First-principles data

Q: What does DFT (LDA) give for HfGaAl2 (P4/mmm)?
A: The near-Fermi-level density of states (DOS, window half-width ≈ 0.2 eV) is 0.436 states/eV per atom, the direction-averaged Drude plasma frequency is 7.368 eV, the intraband plasma frequency ω_p (E ∥ ab) is 7.338 eV, the c-axis Drude plasma frequency is 7.428 eV, the direction-averaged ρλ is 8.678 10⁻¹⁶ Ω m² and the in-plane ρλ product is 8.708 10⁻¹⁶ Ω m².

Task: estimate the HISS result for AlB3As2P2 (Fmm2, #42).
Answer: incompressibility 139 GPa

Q: What does OFR2 give for In2Hf2N (R-3m, #166)?
A: The average volume per atom is 18 Å³/atom.

Task: estimate the HSE06+D3(BJ) result for ZnYNS (R-3m, #166).
Answer: theoretical smallest valence-to-conduction band gap at the same k-point 1.941 eV, harmonic average of the effective mass of holes over crystal directions 0.466 m_e, G_VRH 19.78 GPa, modulus of elasticity (Hill average) 53.57 GPa, elastic stiffness c11 130.1 GPa and elastic stiffness c12 64.37 GPa

Task: estimate the DFT-HSE06 result for Al4SrS7 (C2/c, #15).
Answer: theoretical smallest valence-to-conduction band gap at the same k-point 3.860 eV

Q: What does r2SCAN50 give for YbCs2Cl4 (I4/mmm, #139) ((001) biaxial strain, ε = -0.75%)?
A: The theoretical smallest valence-to-conduction band gap at the same k-point is 6.905 eV, the strain energy is 0.657 meV atom⁻¹ and the average in-plane stress (σ_xx + σ_yy)/2 (tensile > 0) is -0.388 GPa.

Q: What does DFT (LDA) give for wurtzite MgSe (P63mc, #186)?
A: The average volume per atom is 26 Å³/atom.

Q: What does DFT-PBEsol give for FeCuC5N6O (I4mm) (+1.2% biaxial strain in the (001) plane)?
A: The average volume per atom is 20 Å³/atom.

Task: estimate the DFT-PBEsol result for RbAlSe2 (R-3m).
Answer: Θ_D (elastic) 273.5 K

Q: What does DFT-PBEsol give for In2CdS4 (I-42m, #121) (remark: without LO-TO splitting)?
A: The highest Γ-point phonon frequency is 322 cm⁻¹.
In the lab, In2CdS4 (spinel, Fd-3m) shows a highest zone-centre phonon of 366 cm⁻¹ (single crystal, Raman, A1g mode).

Q: What does DFT-HSE06 give for Cu2B2STe2Se (C2, #5)?
A: The theoretical smallest valence-to-conduction band gap at the same k-point is 1.752 eV.

Q: What does DFT-PBEsol give for Ca3Al2Te6 (R3) (remark: without LO-TO splitting)?
A: The highest Γ-point phonon frequency is 325 cm⁻¹.